non-crystalline Hf-La-Mg-O-N (cation ratio Hf:La:Mg = 52:39:9, N/(N+O) = 0.35) was studied in r2SCAN+rVV10 (remark: a learned potential made the glass), where its mass density ρm equals 7.716 g/cm³, its Young modulus equals 107.806 GPa, its average cation CN equals 5.824, its mean bond length equals 2.279 angstrom and its formation energy per atom equals -2.918 eV per atom.
non-crystalline titanium germanium silicon oxide (Ge/(Ti+Ge+Si) = 0.1, Si/(Ti+Ge+Si) = 0.05) was studied in r2SCAN+rVV10 (remark: a learned potential made the glass), where its mass density ρm equals 3.779 g/cm³, its Young modulus equals 99.800 GPa, its average cation CN equals 5.322, its mean bond length equals 1.906 angstrom and its formation energy per atom equals -3.105 eV per atom.
amorphous Zr51Si36Y13 oxynitride with 46% N was studied in r2SCAN+rVV10 (remark: a learned potential made the glass), where its mass density ρm equals 4.731 g/cm³, its Young modulus equals 140.773 GPa, its average cation CN equals 5.360, its mean bond length equals 2.077 angstrom and its formation energy per atom equals -2.501 eV per atom.
Within r2SCAN+rVV10, non-crystalline Si–Te–Se (48 at.% Si, 23 at.% Te and 29 at.% Se) (remark: a learned potential made the glass) is found to have a dens. of 3.63 g/cm³.